Calculations on the reaction Ru(Me-amd)2(CO)2* → Ru(CH3NC(CH3)NCH2)(Me-amd)(CO)2* + H* on Ru(0001) precovered with 1.3 Me-amd per nm² (1.59 nm² cell, Me-amd: N,N'-dimethylacetamidinate) with optB88-vdW//rev-vdW-DF2 (remark: the same calculation in rev-vdW-DF2 missed its lab check on clean surfaces' barriers; the search may have missed a lower arrangement of the layer; the clean surface was searched harder than the layer) yield a TS energy shift, covered minus clean surface, gas-referenced of 0.24 eV.